monoclinic disilver carbonate, ε_biax = -1.5% in the (010) plane / hybrid DFT (HSE06) (remark: doubtful: it relaxed to a cell whose proportions differ from the given one's by over 8%) / lowest zone-center optical phonon frequency (negative if imaginary) 20.77 cm^-1